First-principles data

Q: What does r2SCAN give for Ta substituting for Ru in amorphous Ru37Ta37N26 (averaged over the different sites) (remark: not checked against measurements; a learned potential made the glass; only 1 site gave a value; sites were chosen for an easy hop of the host's atom)?
A: The solute–vacancy binding energy for an adjacent Ru vacancy (positive = attraction) is 0.11 eV.